DFT results

Q: What does HSE06 give for Sr₆As₂PAt₃ in C2/m, #12?
A: The V/N is 37.0 Å³ per atom.

Task: estimate the GGA-PBEsol result for a neutral B interstitial defect in In₃ZrHf₃ in P6₃/m, #176 (28-atom host supercell, chemical potentials taken from the elemental phases).
Answer: defect formation enthalpy ΔH_f -1.21 eV

Q: What does r²SCAN give for a Sr dopant on a vanadium site in D022 vanadium trialuminide (on 1 of 9 sublattice sites)?
A: The substitution energy E_sub is 4.22 eV.

Q: What does GGA-PBEsol give for a neutral Ce-on-Ga antisite defect (next to 5 Ga) in Ga₆PdCe in P4/mmm, #123 (32-atom supercell)?
A: The average nearest-neighbor outward relaxation at the defect site is 0.312 Å and the maximum host-atom displacement is 0.793 Å.

Task: estimate the r²SCAN result for a vanadium dopant on a Nb site in NiNb₂Si₂ in Immm, #71 (12.5% V doping).
Answer: a-axis length 3.617 Å, lattice parameter b 5.023 Å, lattice parameter c 7.677 Å, mean dopant-site bond length (CN = 15) 2.884 Å and lattice volume change on a per-atom basis -1.295 %

Task: estimate the GGA-PBEsol result for a thin film exposing the (100) face of Bi₂AuPtBa (~10 Å thick, indexed on the ordered crystal's axes, outermost Bi replaced by As).
Answer: D(E) averaged from about 0.2 eV below to about 0.2 eV above E_F 0.401 states/eV per atom

Task: estimate the GGA-PBEsol result for a neutral native Ga interstitial in Ga₂Au₃Y in P1̄, #2 (24-atom supercell).
Answer: D(E) averaged from about 0.4 eV below to about 0.4 eV above E_F 0.345 states/eV per atom

Q: What does r²SCAN give for a (112̄0)-oriented surface of ordered CdS₀.₂Te₀.₈ in R3m, #160 (6.8 Å thick layer)?
A: The ionisation energy is 5.61 eV.

Q: What does HSE06 give for P substituting for Si (site 1 of 4) in Ge3Si in P3m1 (1 in 12) (remark: doubtful)?
A: The net magnetic moment of the simulation cell (spin only) is 1 μ_B.

Task: estimate the r2SCAN+SOC result for a neutral Al-on-Ga antisite defect (next to 1 Al and 1 Ga) in AlGa₃La₃ in P1̄, #2 (28-atom supercell).
Answer: D(E) averaged from about 0.4 eV below to about 0.4 eV above E_F 0.650 states/eV per atom

Q: What does HSE06 give for Nb substituting for Sn in Ruddlesden-Popper Ba2SnO4 in I4/mmm (1 in 5)?
A: The a-axis length is 4.160 Å, the lattice parameter c is 13.22 Å, the mean dopant-site bond length (CN = 6) is 2.061 Å and the lattice volume change on a per-atom basis is 0.073 %.

Task: estimate the r2SCAN+SOC result for a Sb dopant on a W site in Al₅W in P6₃22, #182 (on 1 of 8 sublattice sites).
Answer: substitution energy E_sub 4.22 eV

Q: What does GGA-PBEsol give for Ni₃Fe₂V in P4/mmm, #123?
A: The V/N is 11.0 Å³ per atom.

Task: estimate the r²SCAN result for a (010)-oriented surface of Co₃RbO₆ in C2/m, #12 (4.2 Å thick layer).
Answer: specific surface energy 1.12 J/m2

Task: estimate the GGA-PBEsol result for a (112̄0)-oriented surface of Nb₂Ti₂C₃N in R3̄m, #166 (7.7 Å thick layer).
Answer: electron work function 3.74 eV

Task: estimate the r2SCAN+D3(BJ)+SOC result for Pt₂ZrSe₄Te₂ in P3m1, #156.
Answer: D(E) averaged from about 0.4 eV below to about 0.4 eV above E_F 0.223 states/eV per atom

Task: estimate the r2SCAN+D3(BJ)+SOC result for PtSrGe in P2₁3, #198.
Answer: calculated band gap 0.00 eV

Task: estimate the LDA result for Sn3Ge4 in C2/m (remark: doubtful: it includes the strain energy of another functional's geometry).
Answer: formation enthalpy 0.06 eV/atom

In the lab, AgSbS2 (phase not stated) shows a formation enthalpy of -103 kJ/mol (298 K, EMF).
Task: estimate the GGA-PBEsol result for silver antimony sulfide (AgSbS₂) in P2/c, #13.
Answer: formation enthalpy -0.19 eV/atom

Task: estimate the r²SCAN result for Pt₂LaMg₂ in P4/mmm, #123.
Answer: D(E) averaged from about 0.4 eV below to about 0.4 eV above E_F 0.500 states/eV per atom

Q: What does GGA-PBEsol give for Ga2AlAs3 in Cc?
A: The direction-averaged hole mass m_h (harmonic mean) is 0.156 mₑ, the shear modulus (VRH average) is 40.95 GPa, the Young's modulus (Voigt–Reuss–Hill average) is 102.9 GPa, the polycrystalline Poisson's ratio ν (Hill average) is 0.256 and the Vickers hardness H_V from an empirical formula is 6.184 GPa.

Q: What does TM give for a W dopant on a Ta site in CoRuTaTi in Pmmm, #47 (on 1 of 8 sublattice sites)?
A: The D(E) averaged from about 0.4 eV below to about 0.4 eV above E_F is 0.597 states/eV per atom, the spin polarization near E_F is 37.84 %, the net magnetic moment of the simulation cell (spin only) is 13.83 μ_B and the largest local spin magnetic moment μ_spin is 1.460 μ_B.

Q: What does WC give for Pb₃S₂Te in P1̄, #2?
A: The calculated largest energy gap near the Fermi level is 0.500 eV and the calculated energy of the lowest unoccupied state relative to the highest occupied state is 0.500 eV.

Task: estimate the GGA-PBEsol result for CrV₅ in P6₃/mmc, #194 (remark: without LO-TO splitting).
Answer: top zone-centre optical mode 433 cm⁻¹

In experiments on undoped GeO2 (rutile, P42/mnm), the band gap is 4.68 eV.
Task: estimate the HSE06 result for Li substituting for Ge in rutile GeO2 in P42/mnm (1 in 8).
Answer: calculated largest energy gap near the Fermi level 2.370 eV, calculated energy of the lowest unoccupied state relative to the highest occupied state 0.000 eV, net magnetic moment of the simulation cell (spin only) 3 μ_B and largest local spin magnetic moment μ_spin 0.466 μ_B

Task: estimate the HISS+SOC result for the (11-20) surface of LaYCu2O4 in P-3m1 (3.7 Å film).
Answer: ionisation energy 5.70 eV

Q: What does MS0 give for Au₄Pd₃ in Immm, #71?
A: The D(E) averaged from about 0.2 eV below to about 0.2 eV above E_F is 0.641 states/eV per atom.

Q: What does r²SCAN give for a B dopant on a Si site (next to 1 Ge, 2 Si and 1 Sn) in ordered Si₀.₅Ge₀.₃₇₅Sn₀.₁₂₅ in Cmm2, #35 (on 1 of 16 sublattice sites)?
A: The a-axis length is 7.903 Å, the lattice parameter b is 7.951 Å, the lattice parameter c is 5.624 Å, the mean dopant-site bond length (CN = 4) is 2.151 Å and the lattice volume change on a per-atom basis is -2.723 %.

Task: estimate the r2SCAN+SOC result for a (010)-oriented surface of CdMg₂S₃ in Fdd2, #43 (18.1 Å thick layer) (remark: doubtful: it includes the strain energy of another functional's geometry).
Answer: specific surface energy 0.58 J/m2

Q: What does LDA give for FeZr₃Si₃ in C2/m, #12?
A: The D(E) averaged from about 0.4 eV below to about 0.4 eV above E_F is 0.546 states/eV per atom.

Q: What does HSE06 give for In₃PdMg₁₂ in P4/mmm, #123?
A: The D(E) averaged from about 0.4 eV below to about 0.4 eV above E_F is 0.329 states/eV per atom.

Q: What does GGA-PBEsol give for the (11-20) surface of Y3Sb2Te in P-3m1 (8.6 Å film)?
A: The electron work function is 3.63 eV.